Simulation summary

| compound | theory | remark | electron barrier [eV] | hole barrier [eV] |
|---|---|---|---|---|
| P4$_2$/mnm CoGa$_3$(001)/Immm RbO(001) interface | r2SCAN+rVV10 with HSE06 band edges | this method failed a lab check: a barrier's change between two metals on one substrate | 2.66 | 0.83 |